{"formula": "HgAg₂SiSe₃Te(010) surface", "sg": "Cm", "case": "4.2 Å film", "xc": "mBEEF", "valence band maximum below the vacuum level [eV]": 5.69}
{"formula": "In₂Cd₂O₅(112̄0) surface", "sg": "R3m", "case": "7.1 Å film", "xc": "vdW-DF2", "valence band maximum below the vacuum level [eV]": 6.16}
{"formula": "La2ZnIrO6", "sg": "P21/c", "case": "(010) surface, 11.5 Å film", "xc": "HSE06", "valence band maximum below the vacuum level [eV]": 5.32}
{"formula": "ordered Hg₀.₅Zn₀.₅O(110) surface", "sg": "I4̄2d", "case": "3.5 Å film", "xc": "PBEsol", "valence band maximum below the vacuum level [eV]": 6.22}
{"formula": "Cd5S3SeTe", "sg": "Imm2", "case": "(100) surface, 4.3 Å film", "xc": "r²SCAN", "valence band maximum below the vacuum level [eV]": 5.49}
{"formula": "ordered Hg₀.₆Zn₀.₄Te(100) surface", "sg": "C2", "case": "10.0 Å film", "xc": "HISS", "valence band maximum below the vacuum level [eV]": 6.03}
{"formula": "V₂MgSe₄(010) surface", "sg": "C2/m", "case": "6.8 Å film", "xc": "PBEsol", "valence band maximum below the vacuum level [eV]": 4.99}
{"formula": "ZnCa₂O₃(001) surface", "sg": "Immm", "case": "14.5 Å film", "xc": "r²SCAN", "valence band maximum below the vacuum level [eV]": 2.93}
{"formula": "TiSn3S8", "sg": "P2/m", "case": "sheet, 2 layers", "xc": "HSE06+D3", "valence band maximum below the vacuum level [eV]": 7.06}
{"formula": "PoSbBr", "sg": "P3m1", "case": "two-dimensional structure, 2 layers", "xc": "HISS+SOC", "remark": "doubtful", "valence band maximum below the vacuum level [eV]": 6.64}
{"formula": "NaP", "sg": "P212121", "case": "(001) surface, 5.0 Å film", "xc": "r²SCAN", "valence band maximum below the vacuum level [eV]": 2.81}
{"formula": "BaMgS2", "case": "(001) film, about 9 Å thick (on the ordered crystal's own axes), with Sr for the outermost Ba", "xc": "HSE06", "valence band maximum below the vacuum level [eV]": 5.31}
{"formula": "Sn₂VBaF₈(010) surface", "sg": "P1̄", "case": "16.5 Å film", "xc": "r2SCAN+D3(BJ)-ATM", "valence band maximum below the vacuum level [eV]": 3.13}
{"formula": "SrTe(112̄0) surface", "sg": "P6₃/mmc", "case": "11.5 Å film", "xc": "r²SCAN", "valence band maximum below the vacuum level [eV]": 4.73}
{"formula": "wolframite-type ScNbO4", "sg": "P2/c", "case": "(010) surface, 5.7 Å film", "xc": "HSE06", "valence band maximum below the vacuum level [eV]": 8.86}
{"formula": "CrSeI", "sg": "P2₁/m", "case": "two-dimensional structure, 2 layers", "xc": "HSE06", "valence band maximum below the vacuum level [eV]": 5.85}
{"formula": "Ag₂SiTe₃(010) surface", "sg": "Cc", "case": "19.9 Å film", "xc": "HISS+SOC", "valence band maximum below the vacuum level [eV]": 5.53}
{"formula": "ordered SrZnGe₀.₅Sn₀.₅(112̄0) surface", "sg": "P6̄m2", "case": "4.5 Å film", "xc": "r2SCAN+rVV10", "valence band maximum below the vacuum level [eV]": 3.27}
{"formula": "VCdO₃(100) surface", "sg": "Pnma", "case": "21.4 Å film", "xc": "r²SCAN", "valence band maximum below the vacuum level [eV]": 3.99}
{"formula": "α-VAgO₃(001) surface", "sg": "C2/c", "case": "5.3 Å film", "xc": "PBEsol", "valence band maximum below the vacuum level [eV]": 6.98}
{"formula": "Zn₂BeSe₂Te(112̄0) surface", "sg": "P3m1", "case": "9.9 Å film", "xc": "HSE06", "valence band maximum below the vacuum level [eV]": 6.11}
{"formula": "Bi₂Ba₅O₂(010) surface", "sg": "C2/m", "case": "11.1 Å film", "xc": "PBEsol", "valence band maximum below the vacuum level [eV]": 2.31}
{"formula": "GdCuO3", "sg": "Pnma", "case": "(100) surface, 6.2 Å film", "xc": "r²SCAN", "valence band maximum below the vacuum level [eV]": 5.86}
{"formula": "GdNbO4", "sg": "P2/c", "case": "(010) surface, 10.9 Å film", "xc": "HSE06", "valence band maximum below the vacuum level [eV]": 8.01}